First-principles data

## HCO/Ir(111) (methylcyclopentadienyl precoverage 1.9 nm⁻²), lateral cell area: 1.61 nm²
r²SCAN+rVV10//rev-vdW-DF2 results
remark: the same calculation in rev-vdW-DF2 missed its lab check on clean surfaces; the clean surface's cell may differ in width
change in adsorption energy relative to the clean surface (positive = weaker binding): 0.11 eV

## NH2NH adsorbate on the Ru(0001) slab with a pre-existing adlayer of 1.3 Cp rings/nm², lateral cell area: 1.59 nm²
RPBE//rev-vdW-DF2 results
remark: the same calculation in rev-vdW-DF2 missed its lab check on clean surfaces; the clean surface's cell may differ in width
change in adsorption energy relative to the clean surface (positive = weaker binding): 0.26 eV

## HCOOH adsorbed on Rh(111) precovered with 1.9 (Cp) per nm², 1.57 nm² cell
r²SCAN+rVV10//rev-vdW-DF2 results
remark: the same calculation in rev-vdW-DF2 missed its lab check on clean surfaces; an adsorbed state may be short-lived; the slab's lower magnetic state isn't used; the clean surface's cell may differ in width
change in adsorption energy relative to the clean surface (positive = weaker binding): 0.09 eV

## CHOH adsorbate on the Mo(110) slab with a pre-existing adlayer of 2.3 Cp rings/nm², lateral cell area: 1.75 nm²
r²SCAN+rVV10//rev-vdW-DF2 results
remark: the same calculation in rev-vdW-DF2 missed its lab check on clean surfaces; an adsorbed state may be short-lived; the clean surface's cell may differ in width
change in adsorption energy relative to the clean surface (positive = weaker binding): -0.03 eV

## HI adsorbed on the Al-terminated (001) face of θ-CuAl2 after fluorine preadsorption to 10.9 atoms per nm², lateral cell area: 1.46 nm²
rev-vdW-DF2 results
remark: this method missed its lab check on clean surfaces; the surface itself rearranges; the layer rearranges into a lower form than its reference; an adsorbed state may be short-lived; the search may have missed a lower arrangement of the layer; may include a further rebuilding of the surface
change in adsorption energy relative to the clean surface (positive = weaker binding): 0.31 eV